Relaxed structures from a DFT study of Li on Ga's site at the threading screw (c-type) dislocation in GaN (P63mc)

They can include metastable forms and reference structures, such as a clean host or a free molecule. Learned potentials proposed many of the starting structures, and made any amorphous part.

The defect in the dipole's cell (Ga335LiN336), relaxed in r2SCAN:
672
Lattice="17.5781 -19.2567 2.5678 20.6375 19.2567 -2.5087 0 0 10.3674" pbc="T T T"
N 15.379 13.299 -1.406
N 16.969 10.533 -1.347
N 23.315 10.56 -1.3
N 24.893 13.328 -1.292
N 20.14 10.552 -1.246
N 18.541 13.316 -1.199
N 21.718 13.325 -1.166
N 20.104 16.089 -0.96
N 23.284 16.095 -0.997
Ga 13.753 8.694 -0.925
Ga 26.533 8.723 -0.873
Ga 15.348 11.45 -0.811
Ga 15.35 5.947 -0.663
Ga 24.941 5.982 -0.657
Ga 16.946 8.701 -0.689
Ga 23.338 8.725 -0.66
Ga 24.928 11.476 -0.729
Ga 20.141 8.717 -0.598
Ga 18.536 11.462 -0.626
Ga 21.732 11.471 -0.599
Ga 16.929 14.218 -0.588
Ga 18.55 5.961 -0.51
Ga 21.745 5.976 -0.506
Ga 20.122 14.218 -0.47
Ga 23.318 14.224 -0.514
N 4.245 3.239 -0.257
Ga 16.962 3.212 -0.329
Ga 20.158 3.223 -0.276
Ga 23.35 3.24 -0.334
Ga 18.504 16.969 -0.261
Ga 21.694 16.969 -0.235
Ga 12.198 0.462 0.017
Ga 15.39 0.468 -0.01
Ga 18.578 0.471 0.004
Ga 21.757 0.483 0.015
Ga 24.914 0.516 -0.012
N 32.858 3.265 -0.025
N 7.493 3.228 0.054
N 9.26 0.389 0.23
Ga 2.626 2.288 0.224
Ga 5.823 2.286 0.348
Ga 23.39 -2.265 0.381
Ga 34.422 2.295 0.366
N 28.258 -3.171 0.475
Ga 13.826 -2.281 0.48
N 9.052 5.946 0.496
N 31.227 5.978 0.497
Ga 26.577 -2.247 0.618
Li 31.376 2.152 0.57
N 10.62 8.699 0.688
Ga 24.982 -5.02 0.777
N 8.945 -3.142 0.775
N 10.739 3.211 0.802
N 29.628 3.191 0.828
Ga 32.871 4.993 0.826
N 29.657 8.738 0.752
N 7.427 -5.923 0.922
Ga 12.243 -5.019 0.908
Ga 10.632 -2.242 0.936
Ga 9.049 2.384 0.867
Ga 7.391 5.029 0.866
N 12.224 5.941 0.965
N 28.072 5.969 0.963
N 13.795 8.693 1.031
Ga 10.65 -7.766 1.146
Ga 26.567 -7.79 1.073
N 31.375 -3.169 1.124
Ga 8.985 7.774 1.143
N 26.49 8.733 1.082
N 15.392 11.439 1.142
Ga 28.154 -5.009 1.178
N 24.9 11.498 1.226
N 5.808 -3.162 1.313
N 15.377 5.918 1.294
N 24.918 5.95 1.298
N 16.968 8.685 1.265
N 23.321 8.719 1.294
N 18.554 11.465 1.327
Ga 29.74 -7.797 1.435
Ga 9.061 -4.981 1.364
N 13.805 3.136 1.433
N 26.52 3.166 1.373
Ga 10.583 5.021 1.384
Ga 29.726 5.026 1.37
N 18.56 5.931 1.445
N 21.741 5.945 1.449
N 20.144 8.705 1.356
N 21.727 11.48 1.354
N 16.973 14.229 1.365
N 23.306 14.254 1.441
Ga 7.479 -7.768 1.505
N 34.502 -3.158 1.499
Ga 29.749 -2.216 1.543
Ga 12.165 7.782 1.529
N 20.135 14.239 1.484
N 16.98 3.164 1.628
N 23.351 3.179 1.623
Ga 28.12 7.807 1.566
Ga 13.759 10.532 1.636
Ga 31.329 -5.039 1.667
N 7.158 -0.369 1.659
N 28.279 0.361 1.686
N 20.166 3.177 1.68
Ga 26.524 10.569 1.723
N 18.543 17 1.693
N 21.707 17.004 1.719
Ga 5.873 -5.029 1.784
N 1.007 -0.405 1.843
N 4.155 -0.388 1.8
N 32.825 -0.335 1.835
Ga 26.548 5.056 1.847
Ga 15.351 7.78 1.833
Ga 15.37 13.255 1.825
Ga 7.392 -2.251 1.886
N 36.039 -0.399 1.9
N 15.418 0.395 1.946
N 24.995 0.411 1.949
Ga 28.178 2.314 1.893
Ga 13.755 5.026 1.862
Ga 24.938 7.81 1.861
Ga 16.953 10.525 1.884
Ga 23.336 10.56 1.929
Ga 24.926 13.321 1.936
N 29.553 -0.281 2.04
N 12.252 0.29 1.972
N 18.597 0.419 1.959
N 21.787 0.425 1.971
Ga 12.232 2.219 2.049
Ga 18.55 7.79 1.994
Ga 21.744 7.804 2.004
Ga 20.142 10.547 1.984
Ga 18.54 13.29 2.028
Ga 32.889 -2.265 2.127
Ga 16.956 5.04 2.094
Ga 23.35 5.059 2.094
Ga 21.731 13.304 2.063
N 18.608 -16.024 2.242
Ga 4.241 -2.277 2.182
N 2.61 2.353 2.18
Ga 20.154 5.051 2.164
Ga 23.315 16.06 2.23
N 15.405 -16.033 2.297
N 17.02 -2.334 2.276
N 20.214 -2.324 2.259
N 23.418 -2.324 2.338
Ga 8.802 0.344 2.305
Ga 15.386 2.288 2.314
Ga 24.961 2.316 2.296
N 5.8 2.38 2.297
N 34.4 2.363 2.341
Ga 20.12 16.046 2.267
N 13.838 -2.358 2.432
Ga 18.572 2.3 2.395
Ga 21.764 2.309 2.398
N 16.999 -13.286 2.496
N 20.209 -13.285 2.504
N 18.616 -5.068 2.482
N 21.814 -5.063 2.529
N 18.608 -10.547 2.601
N 17.013 -7.807 2.627
N 20.214 -7.806 2.612
N 15.42 -5.076 2.583
N 26.65 -2.343 2.592
Ga 2.588 0.463 2.58
Ga 5.709 0.474 2.579
Ga 31.293 0.629 2.579
N 13.794 -13.266 2.651
N 23.423 -13.292 2.685
N 15.406 -10.541 2.682
N 21.815 -10.547 2.678
N 23.414 -7.803 2.749
N 25.011 -5.053 2.732
Ga 13.847 -0.457 2.75
Ga 17.01 -0.451 2.697
Ga 20.19 -0.444 2.701
Ga 23.379 -0.434 2.727
Ga 34.45 0.465 2.659
Ga 37.635 0.458 2.652
Ga 17.008 -16.972 2.792
N 13.813 -7.809 2.796
Ga 26.579 -0.434 2.753
N 8.963 2.271 2.823
N 31.075 2.507 2.76
N 7.42 5.059 2.82
N 32.832 5.107 2.801
N 25.016 -10.555 2.91
N 12.199 -10.527 2.915
N 12.232 -5.086 2.86
N 10.678 -2.419 2.896
N 26.602 -7.804 3.028
Ga 18.618 -3.199 2.975
Ga 21.804 -3.191 3.011
Ga 4.194 3.211 2.969
Ga 15.406 -14.226 3.111
Ga 18.601 -14.222 3.051
Ga 21.789 -14.222 3.14
N 10.608 -7.764 3.103
N 28.202 -5.068 3.135
Ga 15.445 -3.207 3.065
Ga 10.715 -0.533 3.103
N 9.031 7.763 3.101
Ga 17.012 -11.471 3.231
Ga 20.199 -11.467 3.233
Ga 17.028 -5.958 3.201
Ga 20.209 -5.952 3.178
Ga 25 -3.173 3.183
Ga 32.815 3.237 3.199
Ga 15.431 -8.715 3.34
Ga 18.612 -8.713 3.252
Ga 21.796 -8.71 3.317
Ga 23.39 -5.946 3.305
N 9.008 -4.987 3.325
Ga 7.373 3.177 3.265
N 10.628 4.969 3.346
N 29.615 5.066 3.331
Ga 13.828 -11.463 3.386
Ga 23.382 -11.471 3.396
N 29.786 -7.804 3.392
Ga 13.853 -5.97 3.383
Ga 12.302 -3.237 3.363
Ga 24.973 -8.717 3.531
N 7.433 -7.75 3.462
N 29.924 -2.476 3.48
N 12.206 7.749 3.487
N 28.065 7.807 3.525
Ga 12.239 -8.699 3.573
Ga 26.557 -5.959 3.596
N 31.414 -5.087 3.617
N 13.792 10.524 3.592
Ga 10.655 -11.465 3.694
Ga 10.654 -5.929 3.728
N 5.842 -4.978 3.742
Ga 28.191 -3.241 3.699
Ga 8.978 5.921 3.72
Ga 31.283 5.964 3.721
N 26.486 10.57 3.68
N 7.425 -2.169 3.845
N 27.957 2.243 3.84
N 13.8 4.985 3.82
N 26.472 5.04 3.806
N 15.381 7.761 3.788
N 24.9 7.802 3.816
N 16.968 10.533 3.837
N 15.376 13.299 3.777
Ga 9.064 -8.69 3.91
Ga 28.151 -8.72 3.86
N 18.558 7.778 3.947
Ga 10.573 8.692 3.915
N 20.14 10.551 3.937
N 23.314 10.562 3.883
N 24.892 13.331 3.892
Ga 29.751 -5.975 4.021
Ga 9.076 -3.162 3.979
N 12.244 2.178 3.994
Ga 10.565 3.135 3.994
Ga 29.612 3.246 3.952
N 16.973 5.011 4.049
N 23.314 5.038 4.048
N 21.73 7.794 3.958
Ga 29.703 8.73 3.978
N 18.544 13.311 3.983
N 21.719 13.324 4.018
Ga 7.476 -5.926 4.149
N 32.979 -2.256 4.072
N 4.249 -2.231 4.138
Ga 29.747 -0.679 4.111
N 20.147 5.027 4.117
N 24.881 2.281 4.249
Ga 12.156 5.928 4.192
Ga 28.111 5.99 4.201
N 20.108 16.085 4.223
N 23.286 16.095 4.187
N 15.388 2.248 4.268
N 18.566 2.266 4.35
Ga 13.752 8.694 4.259
Ga 26.523 8.736 4.311
Ga 31.394 -3.305 4.377
N 21.736 2.275 4.352
Ga 15.347 11.45 4.372
Ga 5.891 -3.173 4.537
N 2.637 0.502 4.533
N 5.843 0.535 4.512
Ga 15.348 5.947 4.52
Ga 24.929 5.987 4.525
Ga 16.944 8.701 4.495
Ga 23.333 8.728 4.523
Ga 24.925 11.48 4.455
N 31.314 0.465 4.58
N 34.492 0.493 4.613
N 37.665 0.494 4.607
Ga 26.51 3.251 4.605
Ga 20.139 8.717 4.585
Ga 18.537 11.459 4.557
Ga 21.731 11.471 4.585
Ga 16.933 14.208 4.595
Ga 34.519 -3.222 4.721
N 13.779 -0.505 4.706
N 16.982 -0.488 4.652
N 20.164 -0.481 4.655
N 23.32 -0.48 4.679
N 26.407 -0.484 4.71
Ga 13.746 3.198 4.655
Ga 18.546 5.963 4.674
Ga 21.739 5.978 4.678
Ga 20.123 14.215 4.714
Ga 23.317 14.225 4.67
N 16.988 -16.913 4.75
N 18.602 -3.224 4.93
Ga 7.501 -0.402 4.898
Ga 28.01 0.52 4.933
N 4.245 3.24 4.926
Ga 16.958 3.213 4.855
Ga 20.149 3.225 4.908
Ga 23.329 3.244 4.85
Ga 18.508 16.96 4.925
Ga 21.696 16.967 4.949
N 18.598 -14.174 5.006
N 15.395 -3.228 5.021
N 21.806 -3.223 4.967
Ga 32.887 -0.481 5.027
Ga 4.25 -0.447 5.033
N 15.396 -14.174 5.07
N 21.797 -14.167 5.094
N 20.213 -5.964 5.132
N 25.011 -3.224 5.142
Ga 1.046 -0.457 5.071
Ga 36.075 -0.467 5.127
N 10.463 -0.403 5.084
N 17.003 -11.44 5.186
N 20.206 -11.438 5.187
N 18.61 -8.702 5.205
N 17.007 -5.963 5.155
Ga 12.197 0.462 5.2
Ga 15.387 0.468 5.173
Ga 18.572 0.471 5.187
Ga 21.742 0.483 5.197
Ga 24.882 0.514 5.177
N 7.492 3.228 5.237
N 32.808 3.23 5.176
N 23.409 -11.452 5.35
N 13.802 -11.431 5.342
N 15.405 -8.698 5.295
N 21.814 -8.706 5.271
N 13.797 -5.957 5.34
N 23.418 -5.967 5.261
N 12.167 -3.201 5.327
N 9.26 0.389 5.414
Ga 2.626 2.289 5.407
Ga 15.39 -16.053 5.517
Ga 18.588 -16.05 5.47
N 12.198 -8.692 5.53
N 25.013 -8.724 5.487
Ga 17.009 -2.282 5.505
Ga 20.195 -2.278 5.487
Ga 5.823 2.286 5.531
Ga 34.456 2.274 5.544
N 26.613 -5.969 5.555
Ga 23.379 -2.266 5.562
Ga 17.003 -13.302 5.723
Ga 20.188 -13.298 5.732
N 10.604 -11.448 5.653
N 10.589 -5.928 5.688
Ga 18.611 -5.034 5.711
N 28.228 -3.193 5.654
Ga 13.825 -2.28 5.664
N 9.052 5.945 5.679
N 31.224 5.972 5.681
Ga 18.604 -10.545 5.831
N 28.198 -8.733 5.818
Ga 20.203 -7.789 5.842
Ga 15.427 -5.035 5.813
Ga 21.796 -5.031 5.758
Ga 26.551 -2.25 5.788
Ga 13.823 -13.294 5.87
Ga 23.373 -13.306 5.911
Ga 15.422 -10.543 5.911
Ga 21.79 -10.546 5.907
N 9.018 -8.69 5.867
Ga 17.018 -7.789 5.858
Ga 31.277 2.269 5.851
N 29.587 3.211 5.893
N 10.62 8.696 5.871
N 29.657 8.736 5.934
Ga 13.833 -7.786 6.026
Ga 23.388 -7.792 5.978
N 29.789 -5.961 5.978
Ga 24.975 -5.026 5.96
N 8.945 -3.141 5.959
N 10.739 3.211 5.985
Ga 32.875 5.032 6.035
Ga 24.976 -10.561 6.137
Ga 12.239 -10.536 6.142
N 7.427 -5.92 6.105
Ga 12.243 -5.018 6.092
Ga 10.632 -2.241 6.12
Ga 9.049 2.384 6.05
Ga 7.391 5.028 6.05
N 12.224 5.94 6.149
N 28.08 5.963 6.16
N 13.795 8.691 6.215
Ga 10.65 -7.763 6.33
Ga 26.563 -7.796 6.255
N 31.364 -3.165 6.309
Ga 8.984 7.772 6.326
N 26.491 8.731 6.268
N 15.392 11.434 6.326
Ga 28.141 -5.025 6.358
N 16.968 8.684 6.449
N 24.901 11.497 6.411
Ga 9.061 -4.98 6.548
N 5.808 -3.161 6.496
N 15.377 5.917 6.478
N 24.915 5.952 6.481
N 20.144 8.704 6.539
N 23.32 8.719 6.478
N 18.556 11.461 6.511
N 21.727 11.48 6.539
N 16.976 14.216 6.549
Ga 29.739 -7.799 6.619
N 13.804 3.135 6.617
N 26.523 3.167 6.57
Ga 10.583 5.02 6.568
Ga 29.729 5.022 6.558
N 18.559 5.931 6.629
N 21.74 5.946 6.633
N 23.306 14.254 6.625
Ga 7.477 -7.764 6.688
N 34.514 -3.175 6.676
Ga 29.691 -2.241 6.679
Ga 12.165 7.781 6.713
N 20.135 14.238 6.668
N 7.159 -0.369 6.843
N 16.979 3.164 6.812
N 23.345 3.183 6.808
Ga 28.123 7.807 6.754
Ga 13.758 10.529 6.82
Ga 31.323 -5.04 6.85
N 28.197 0.392 6.91
N 20.163 3.178 6.865
Ga 26.525 10.568 6.908
N 18.536 16.995 6.879
N 21.705 17.003 6.903
Ga 5.873 -5.027 6.968
N 1.014 -0.408 7.027
N 4.157 -0.389 6.984
N 32.871 -0.385 6.994
Ga 13.755 5.025 7.046
Ga 26.543 5.059 7.029
Ga 15.351 7.779 7.017
Ga 24.938 7.811 7.045
Ga 15.371 13.249 7.008
Ga 7.392 -2.25 7.07
N 36.056 -0.411 7.086
N 15.417 0.395 7.13
N 18.593 0.419 7.144
N 24.966 0.418 7.139
Ga 28.182 2.334 7.085
Ga 16.954 10.523 7.067
Ga 23.336 10.56 7.113
Ga 24.926 13.321 7.12
N 12.251 0.29 7.156
N 21.777 0.426 7.156
Ga 12.232 2.218 7.233
Ga 18.55 7.789 7.178
Ga 21.744 7.804 7.189
Ga 20.143 10.546 7.168
Ga 18.542 13.285 7.213
Ga 21.731 13.304 7.247
Ga 32.901 -2.296 7.302
N 29.447 -0.3 7.254
Ga 16.955 5.04 7.278
Ga 20.153 5.051 7.348
Ga 23.348 5.061 7.279
N 18.606 -16.021 7.425
Ga 4.242 -2.277 7.366
N 20.21 -2.324 7.443
N 2.616 2.352 7.364
Ga 23.314 16.06 7.414
N 15.395 -16.021 7.474
N 17.019 -2.334 7.46
N 23.409 -2.322 7.522
Ga 8.802 0.344 7.489
Ga 15.385 2.288 7.498
Ga 24.955 2.319 7.477
N 34.451 2.346 7.499
N 5.802 2.381 7.481
Ga 20.117 16.047 7.451
N 13.838 -2.359 7.616
Ga 18.571 2.301 7.58
Ga 21.761 2.31 7.583
N 16.999 -13.286 7.679
N 20.209 -13.285 7.687
N 18.615 -5.069 7.666
N 21.811 -5.063 7.713
N 13.79 -13.281 7.829
N 18.607 -10.547 7.784
N 17.011 -7.809 7.811
N 20.213 -7.806 7.796
N 15.42 -5.077 7.766
N 26.632 -2.34 7.769
Ga 2.592 0.463 7.765
Ga 5.711 0.475 7.763
Ga 31.368 0.505 7.836
Ga 34.468 0.45 7.843
Ga 37.643 0.456 7.836
N 23.423 -13.293 7.868
N 15.403 -10.547 7.865
N 21.814 -10.548 7.861
N 23.412 -7.804 7.933
N 25.006 -5.055 7.917
Ga 13.847 -0.458 7.934
Ga 17.008 -0.452 7.882
Ga 20.185 -0.444 7.885
Ga 23.368 -0.433 7.911
Ga 26.556 -0.428 7.911
N 31.276 2.385 7.852
Ga 17.007 -16.97 7.972
N 13.812 -7.811 7.979
N 12.232 -5.087 8.044
N 8.964 2.271 8.007
N 7.421 5.059 8.004
N 32.849 5.097 7.977
N 25.014 -10.558 8.093
N 12.199 -10.531 8.099
N 10.678 -2.42 8.08
Ga 18.601 -14.221 8.236
N 26.597 -7.813 8.211
Ga 15.444 -3.208 8.249
Ga 18.616 -3.2 8.159
Ga 21.8 -3.192 8.194
Ga 4.197 3.212 8.153
Ga 15.412 -14.223 8.302
Ga 21.788 -14.222 8.324
N 10.609 -7.766 8.287
N 28.184 -5.093 8.315
Ga 10.715 -0.533 8.287
N 9.032 7.764 8.284
Ga 17.013 -11.47 8.416
Ga 20.198 -11.467 8.417
Ga 18.612 -8.713 8.436
Ga 17.027 -5.959 8.385
Ga 20.207 -5.953 8.362
Ga 24.991 -3.173 8.364
Ga 7.375 3.178 8.449
Ga 32.909 3.217 8.44
Ga 15.43 -8.717 8.524
Ga 21.794 -8.71 8.501
Ga 23.386 -5.947 8.488
N 9.008 -4.988 8.508
Ga 12.301 -3.237 8.547
N 10.629 4.97 8.53
N 29.664 4.983 8.525
Ga 13.828 -11.466 8.571
Ga 23.381 -11.473 8.58
N 7.433 -7.751 8.646
N 29.784 -7.81 8.575
Ga 13.853 -5.971 8.567
N 29.884 -2.561 8.615
Ga 24.969 -8.722 8.715
N 12.207 7.75 8.671
N 28.08 7.783 8.709
Ga 12.239 -8.701 8.758
Ga 26.544 -5.973 8.783
N 31.411 -5.104 8.798
N 13.793 10.525 8.776
Ga 10.653 -11.463 8.879
Ga 10.654 -5.93 8.912
N 5.842 -4.978 8.926
Ga 28.149 -3.275 8.876
Ga 8.979 5.921 8.904
Ga 31.305 5.95 8.909
N 26.491 10.561 8.864
Ga 28.148 -8.723 9.044
N 7.425 -2.17 9.029
N 13.801 4.985 9.004
N 26.487 5.032 8.983
N 15.382 7.761 8.972
N 24.906 7.796 9
Ga 9.065 -8.69 9.094
N 28.079 2.275 9.064
N 18.56 7.777 9.131
N 21.733 7.792 9.142
Ga 10.573 8.694 9.099
Ga 29.745 -5.982 9.204
Ga 9.076 -3.162 9.163
N 32.98 -2.298 9.247
Ga 29.733 -0.802 9.229
N 12.245 2.178 9.178
Ga 10.566 3.136 9.178
Ga 29.811 3.164 9.21
N 16.975 5.011 9.233
N 23.324 5.035 9.233
Ga 29.709 8.722 9.164
Ga 7.476 -5.927 9.332
N 4.248 -2.231 9.322
N 20.152 5.025 9.302
N 24.918 2.282 9.429
Ga 12.156 5.928 9.376
Ga 28.14 5.956 9.379
N 15.391 2.248 9.452
N 18.572 2.266 9.534
N 21.751 2.275 9.537
Ga 31.386 -3.323 9.555
Ga 5.89 -3.173 9.721
N 31.219 0.228 9.722
N 2.633 0.501 9.718
N 5.842 0.535 9.696
N 16.986 -0.487 9.837
N 20.175 -0.479 9.84
N 34.449 0.48 9.797
N 37.653 0.49 9.791
Ga 13.748 3.198 9.839
Ga 26.547 3.258 9.788
N 17.004 -16.915 9.929
Ga 34.517 -3.236 9.906
N 13.781 -0.505 9.89
N 23.347 -0.476 9.866
N 26.475 -0.464 9.877
N 18.606 -3.223 10.114
Ga 7.5 -0.402 10.082
Ga 28.034 0.586 10.112
N 18.602 -14.173 10.19
N 15.396 -3.228 10.205
N 21.814 -3.22 10.151
Ga 32.855 -0.524 10.229
Ga 4.247 -0.447 10.217
N 15.402 -14.177 10.257
N 21.799 -14.167 10.278
N 17.008 -5.962 10.339
N 20.216 -5.962 10.316
N 25.03 -3.211 10.327
Ga 1.039 -0.458 10.254
Ga 36.052 -0.464 10.308
N 10.463 -0.403 10.268
N 17.005 -11.439 10.369
N 20.208 -11.437 10.371
N 18.611 -8.701 10.389
N 23.423 -5.962 10.445
N 23.41 -11.45 10.534
N 13.805 -11.433 10.524
N 15.406 -8.698 10.478
N 21.816 -8.704 10.455
N 13.797 -5.957 10.524
N 12.168 -3.201 10.511
Ga 15.413 -16.06 10.708
Ga 18.596 -16.05 10.654
N 12.199 -8.695 10.714
N 25.016 -8.72 10.672
N 26.621 -5.961 10.742
Ga 17.011 -2.282 10.689
Ga 20.201 -2.277 10.671
N 10.608 -11.459 10.835
Ga 17.007 -13.301 10.909
Ga 20.19 -13.296 10.916
N 10.589 -5.93 10.872
Ga 18.613 -5.033 10.895
Ga 21.8 -5.029 10.942
Ga 18.605 -10.544 11.015
N 28.199 -8.732 11.002
Ga 17.019 -7.788 11.042
Ga 20.204 -7.788 11.026
Ga 15.427 -5.035 10.997
Ga 13.83 -13.294 11.066
Ga 23.374 -13.305 11.095
Ga 15.424 -10.542 11.096
Ga 21.791 -10.545 11.091
N 9.02 -8.697 11.05
Ga 13.833 -7.787 11.21
Ga 23.39 -7.788 11.162
N 29.792 -5.959 11.162
Ga 24.977 -10.558 11.321
Ga 12.241 -10.54 11.326
